Computed values

Formula & Functional & E$_{rel}$ (start = 0) [eV] \\
\hline
Si: silicon with 3 O and 1 Si added, structure 8c9d5a & PBEsol & -1.82 \\